DFT results

Q: What does DFT-HSE06 give for the oxygen interstitial neighboring silicon on the carbon site (O_i–Si_C) in 4H-SiC (P63mc, no. 186) (4H polytype, charge -1, spin 1/2, on the hexagonal site of C, about Cs symmetry, nucleus: C with 4 Si at 1.86 to 1.89 Å, 3.28 Å from the atom with the most spin) (remark: this charge is never the stable one)?
A: The ¹³C hyperfine tensor eigenvalue with the smallest absolute value is 24.7 MHz, the ¹³C hyperfine principal value A2 (intermediate in magnitude) is 25.2 MHz, the largest-magnitude principal value of the ¹³C hyperfine tensor is 39.0 MHz and the core contribution to A_iso(¹³C) is -4.48 MHz.

Q: What does DFT-HSE06 give for substitutional boron neighboring substitutional boron (B_C–B_C) in C (Fd-3m, no. 227) (charge -1, spin 1/2, about D3d symmetry, nucleus: C with 4 C at 1.53 to 1.55 Å, 2.44 Å from the atom with the most spin, mean of 6 alike)?
A: The ¹³C hyperfine tensor eigenvalue with the smallest absolute value is 14.9 MHz, the ¹³C hyperfine principal value A2 (intermediate in magnitude) is 15.0 MHz, the largest-magnitude principal value of the ¹³C hyperfine tensor is 26.6 MHz and the core contribution to A_iso(¹³C) is -3.71 MHz.